First-principles data

r2SCAN-D4//ωB97X-D3(BJ) run on gas-phase reaction SiCl(CH3)3 + cyclo[OSiH2OSiH2] → Si(CH3)3(OSiH2OSiH2Cl), second reactant: a molecular model of a siloxane ring of two Si; surface modeled: silica (remark: not checked against measurements) finished: ΔrH(298 K) = -138.2 kJ mol⁻¹